DFT results

At the r2SCAN+rVV10 level, Rb4AgI2Br (P2/m) shows a mean Bader basin volume (Rb) of 31.1 Å³, a mean Bader basin volume (Ag) of 57.1 Å³, a mean Bader basin volume (I) of 63.8 Å³ and a mean Bader basin volume (Br) of 51.7 Å³.
According to r2SCAN meta-GGA, Mg4Au3Sn (No. 166) has a mean Bader basin volume (Mg) of 6.0 Å³, a mean Bader basin volume (Au) of 31.3 Å³ and a mean Bader basin volume (Sn) of 32.2 Å³.
At the r2SCAN+rVV10 level, RhIrTe4 (No. 10) shows a mean Bader basin volume (Rh) of 17.9 Å³, a mean Bader basin volume (Ir) of 20.1 Å³ and a mean Bader basin volume (Te) of 26.8 Å³.
According to r2SCAN meta-GGA, TiV2Au (No. 40) has a mean Bader basin volume (Ti) of 10.8 Å³, a mean Bader basin volume (V) of 12.8 Å³ and a mean Bader basin volume (Au) of 24.4 Å³.
At the r2SCAN meta-GGA level, Nb5Ru6Al (No. 71) shows a mean Bader basin volume (Nb) of 13.1 Å³, a mean Bader basin volume (Ru) of 18.8 Å³ and a mean Bader basin volume (Al) of 6.0 Å³.
According to r2SCAN+rVV10, C4H6Cl2N2OV (P-1) has a mean Bader basin volume (V) of 8.1 Å³, a mean Bader basin volume (C) of 9.8 Å³, a mean Bader basin volume (O) of 16.9 Å³, a mean Bader basin volume (N) of 18.4 Å³, a mean Bader basin volume (H) of 5.6 Å³ and a mean Bader basin volume (Cl) of 31.1 Å³.
According to r2SCAN meta-GGA, Y6CrO12 (No. 148) has a mean Bader basin volume (Y) of 12.4 Å³, a mean Bader basin volume (Cr) of 6.2 Å³ and a mean Bader basin volume (O) of 14.1 Å³.
According to r2SCAN meta-GGA, Sc2FeRh9 (No. 123) has a mean Bader basin volume (Sc) of 9.2 Å³, a mean Bader basin volume (Fe) of 9.9 Å³ and a mean Bader basin volume (Rh) of 16.0 Å³.